Formula & Space group & System & Method & Mean radial shift ⟨Δr⟩ of the defect's first neighbours (negative if inward) [angstrom] & Maximum host-atom displacement Δr_max [angstrom] \\
\hline
MgPd₂Ga & No. 225 & neutral Pd-on-Mg antisite defect (PdMg), 32-atom cell & DFT-r2SCAN & 0.047 & 0.060 \\